[r²SCAN] (100) alpha-H2Mg surface [P42/mnm, no. 136], H termination above Mg: specific surface energy = 0.65 J/m^2
[r²SCAN] (100) PdSiSr surface [P213, no. 198], Pd termination above Sr: specific surface energy = 1.14 J/m^2
[r2SCAN+rVV10] SbSe4Ta [C2/m, no. 12]: exfoliation energy normalised by in-plane area = 18.7 meV Å⁻², exfoliation energy = 79 meV atom⁻¹, E_exf (lower-energy stacking) = 19.0 meV Å⁻², N(EF) of the monolayer = 0.20 per eV per atom, valence–conduction band overlap in the monolayer = 0.27 eV
[r2SCAN with HSE06 band edges] Ca2SiB2O7 [P-421m], F on O's site, site 4e at 0.36 0.86 0.75: ZPL energy for hole capture by the -1 charge state = 5.64 eV, reorganization energy for hole capture by the q = -1 defect = 2.59 eV, mean phonon energy of the q → q + 1 hole-capture transition with q = -1 = 84 meV, lower limit on the Huang–Rhys factor for hole capture by a center of charge -1 = 30.9, classical NMP hole-capture barrier (initial charge state -1) = 0.90 eV, Eem (radiative h⁺ capture, initial charge -1) = 3.05 eV
[r²SCAN] K3PtH5 [P4/mbm], neutral H vacancy, site 2b at 0 0 0.5, H-rich: E_form = 1.14 eV
[HSE] O4SiZr [I41/amd, no. 141], fluorine incorporated on the oxygen sublattice (F_O): (+/−) transition level above the valence band = 5.41 eV, (+/−) transition level below the conduction band = 1.03 eV
[r²SCAN] (100) paramontroseite O2V surface, O termination above V: electron work function = 5.96 eV [measured: O2V (P21/c): work function = 4.81 eV]
[r2SCAN+rVV10 with HSE06 band edges] As6Ca8Sr [R-3, no. 148], missing arsenic atom (v_As) (remark: further charges may be stable): photoluminescence linewidth at 300 K for recombination of a conduction-band electron with the defect in charge state +2 = 0.30 eV